DFT results

- 4H-SiC (P63mc), vanadium (V, which isn't a vacancy) on Si's site next to interstitial H, 4H polytype, charge -2, spin 1, on the quasi-cubic site of Si, about Cs symmetry, nucleus: Si with 4 C at 1.83 to 1.90 Å, 3.16 Å from the atom with the most spin, mean of 3 alike: r2SCAN on HSE06 geometries site spin magnetisation (Voronoi-cell integration) 0.010 electrons